HISS gives an O vacancy with added N near the Al₂O₃/Al₀.₂₅Ga₀.₇₅N(0001) interface (Ga-face (0001) Al₀.₂₅Ga₀.₇₅N/a-Al₂O₃ interface 1, 0.8 Å into the Al₂O₃) (remark: one site in one model; the same calculation in HSE06 missed its lab check) a +2/+1 CTL relative to the Al₀.₂₅Ga₀.₇₅N VBM of 1.02 eV, a +1/0 CTL relative to the Al₀.₂₅Ga₀.₇₅N VBM of 1.61 eV and a 0/-1 CTL relative to the Al₀.₂₅Ga₀.₇₅N VBM of 3.00 eV.